Calculations on the Ti(C6H6)2/SiH2I2 thermal ALD process for TiSi2 on Si-terminated TiSi2(111) (C54 phase) (doses: 10 Pa for 2 s then 100 Pa for 10 s, with 5 s purges) with a mean-field microkinetic model on rev-vdW-DF2 (worse than guessing on published processes) (remark: this model missed its lab check; the model has no sink for the precursor's carbon, so any that stays limits growth; saturation is unsure, as dense layers rebuild the surface; no growth of TiSi2, with solid SiC favoured; that may be false, as this functional puts deposition too far uphill) yield a net Si GPC at 300 °C of 0.00 atoms/nm² and a net Ti GPC at 300 °C of 0.00 atoms/nm².
Calculations on thermally activated (plasma-free) ALD of WSi2 on tetragonal WSi2(112) with Si termination, half-cycles in the order WCl5, SiH3CH3 (doses: 10 Pa for 2 s then 100 Pa for 10 s, with 5 s purges) with a mean-field microkinetic model on rev-vdW-DF2 (worse than guessing on published processes) (remark: this model missed its lab check; some by-products' volatility is assumed; saturation is unsure, as dense layers rebuild the surface; no growth of WSi2, with solid C favoured; that may be false, as this functional puts deposition too far uphill) yield a net Si GPC at 100 °C of 0.00 atoms/nm², a net W GPC at 100 °C of 0.00 atoms/nm², a net Si GPC at 200 °C of 0.00 atoms/nm² and a net W GPC at 200 °C of 0.00 atoms/nm².
Calculations on thermal ALD of TaSi2 on Si-terminated TaSi2(10-12) from TaBr5, then SiH3CH3 (doses: 10 Pa for 2 s then 100 Pa for 10 s, with 5 s purges) with a mean-field microkinetic model on RPBE//rev-vdW-DF2 (worse than guessing on published processes) (remark: this model missed its lab check; some by-products' volatility is assumed; saturation is unsure, as dense layers rebuild the surface; no growth of TaSi2, with solid TaC favoured; that may be false, as this functional puts deposition too far uphill) yield a net Si GPC at 100 °C of 0.00 atoms/nm² and a net Ta GPC at 100 °C of 0.00 atoms/nm².
Calculations on thermal atomic layer deposition of TiSi on the silicon-terminated TiSi(210) surface (lattice parameters b < c < a) using TiBr4 followed by Si3H8 (doses: 10 Pa for 2 s then 100 Pa for 10 s, with 5 s purges) with a mean-field microkinetic model on rev-vdW-DF2 (worse than guessing on published processes) (remark: this model missed its lab check; no growth of TiSi; that may be false, as this functional puts deposition too far uphill) yield a net Si GPC at 400 °C of 0.00 atoms/nm² and a net Ti GPC at 400 °C of 0.00 atoms/nm².